Simulation summary

Ti(SeO3)2 (P2_1); DFT-PBEsol; magnetic moment per atom 0.0 μB/atom
alpha-ZrI2 (P2_1/m); vdW-DF3-opt2; magnetic moment per atom 0.0 μB/atom
Gd3MgH8 (Pm-3m); DFT-r2SCAN; magnetic moment per atom 1.9 μB/atom
GaAlSe2 (gallium aluminum selenide) (R3m); optB88-vdW; magnetic moment per atom 0.0 μB/atom
Ac2SnTe4Se3 (Ama2); r2SCAN+rVV10; magnetic moment per atom 0.0 μB/atom
NaAgIn4Sn (P4/mmm); DFT-PBEsol; magnetic moment per atom 0.0 μB/atom
AsIO4 (C2/c); r2SCAN+D4; magnetic moment per atom 0.0 μB/atom
CsZn4GeAs2 (P4/mmm); DFT-r2SCAN; magnetic moment per atom 0.0 μB/atom
KBr2 (C2/m); r2SCAN+rVV10; magnetic moment per atom 0.0 μB/atom
Na2TiTaS4 (sodium titanium tantalum sulfide) (P2/m); DFT-r2SCAN; magnetic moment per atom 0.0 μB/atom
SnTaS2 (tin tantalum sulfide) (P6_3/mmc); DFT-r2SCAN; magnetic moment per atom 0.0 μB/atom
La3InB (lanthanum indium boride) (Pm-3m); r2SCAN+rVV10; magnetic moment per atom 0.0 μB/atom